Simulation summary

Formula  Symmetry  Functional  Unscreened intraband plasma energy [eV]  Lowest bare plasma energy over all polarisations [eV]  Position of the lowest plasmon resonance [eV]  Absorptance averaged over the solar spectrum in the opaque limit [%]  VLT (10 nm film) [%]  Hyperbolic spectral bandwidth Δ(ħω) [eV]
CaZr4Ru5  P4/mmm, No. 123  r2SCAN  4.71  3.56  12.02  45  28  0.00